DFT results

| compound | case | theory | remark | result |
|---|---|---|---|---|
| pristine TiN(100) | reaction Mo(CO)6 → Mo(CO)5* + CO* at a full inhibitor layer of isopropanol (bound by iPrOH → C3H7O* + ½ H2; 5.0 per nm²), less one molecule per cell,, in-plane cell area 1.78 nm² | optB88-vdW//r2SCAN+rVV10 | not checked against measurements | reaction energy with the products still adsorbed, referenced to the separated reactants 0.57 eV |
| hydroxylated monoclinic HfO2(-111) slab with a terminal OH density of 2.3 nm⁻² and a bridging OH density of 2.3 nm⁻² | reaction O-[C3H9Si]* + HfCl4 → O-HfCl3* + [C3H9Si]Cl at a full inhibitor layer of (dimethylamino)trimethylsilane (bound by SiMe3(NMe2) + H* → SiC3H9* + C2H7N; 3.1 per nm²), in-plane cell area 1.31 nm² | optB88-vdW//r2SCAN+rVV10 | not checked against measurements | ΔE, separated reactants → separated products -0.49 eV |
| methylated amorphous SiO2 (a model of SiOCH), with 2.8 Si-CH3 and 1.4 OH per nm², carrying the product of O-H* + Mo(cht)(CO)3 → O-Mo(CO)3(cht·H)* | reaction Mo(CO)3(cht·H)* + H2 → MoH(CO)3(cht·H)* + H* (with that H on an atom that held the fragment), in-plane cell area 1.45 nm² | HSE06-D3(BJ)//r2SCAN+rVV10 | not checked against measurements; a product has no bond to the surface, and might desorb; one patch of a glass that a learned potential made; other bonds change too; the precursor's own reaction is doubtful; the slab may have a lower form | reaction energy with the products still adsorbed, referenced to the separated reactants -0.01 eV |